With r²SCAN, we obtain for the (010) face of monoclinic Ag2GeHgS3Se (Pc) a specific surface energy of 0.2 J m-2.
Calculations on the (10-13) face of trigonal Al2Ge2La (P-3m1) with r2SCAN+rVV10 yield a specific surface energy of 0.9 J m-2.
Calculations on the (061) face of orthorhombic Co2La2Mg (Cmmm) with r²SCAN yield a specific surface energy of 0.9 J m-2.
Calculations on the (221) face of tetragonal AlNiTa4 (P4/nbm) (NSP calculation) with r²SCAN yield a specific surface energy of 2.8 J m-2.
With r²SCAN, we obtain for the (100) surface of K(HF)(H2PO4) (P21/c) a specific surface energy of 0.3 J m-2.
Calculations on the (0001) surface of LaHgGa (P-6m2) with r²SCAN (remark: perhaps lowered by a distortion) yield a specific surface energy of 0.9 J m-2.
With r2SCAN+rVV10, we obtain for the (10-1) surface of Bi(N3)3 (P-1) a specific surface energy of 0.4 J m-2.
Calculations on the (01-18) face of rhombohedral Fe4GeMn2Si (R-3m) with r²SCAN yield a specific surface energy of 1.9 J m-2.
Calculations on the (001) face of monoclinic Ca6Pt5 (C2/m) with r²SCAN yield a specific surface energy of 0.8 J m-2.
With r²SCAN, we obtain for the (12-32) surface of Rb3SnBr6 (R-3) a specific surface energy of 0.1 J m-2.
Calculations on the (010) surface of In2SbTe3 (Immm) with RPBE yield a specific surface energy of 0.1 J m-2.
With r2SCAN+rVV10, we obtain for the (01-18) face of rhombohedral SSc4 (R-3m) a specific surface energy of 1.2 J m-2.
With r²SCAN, we obtain for the (001) face of tetragonal BiHfMg (I4/mmm) a specific surface energy of 0.4 J m-2.
With r²SCAN, we obtain for the (100) surface of NiGa7Al24N32 (Cm) a specific surface energy of 2.1 J m-2.
With r2SCAN+rVV10, we obtain for the (11-1) face of monoclinic Ag2Al2SeTe3 (C2) a specific surface energy of 0.4 J m-2.
With r²SCAN, we obtain for the (011) face of orthorhombic NiScZn (Cmcm) (NSP calculation) a specific surface energy of 1.6 J m-2.